pristine Cu(111), I atom (bonded to 3 Cu of the surface; one of 2 alike) of intact adsorbed SiH2I2, adsorbed at a surface density of 1.14 × 10¹⁴ per cm²; r²SCAN+rVV10 (remark: partly dissociated, with a bond stretched by over 18%; at best metastable, as a reacted form is lower); shortest bond length I-Cu (to the surface): 2.64 Å; longest bond length I-Cu (to the surface): 2.94 Å; height above the adsorbate-free surface's top heavy atom: 2.3 Å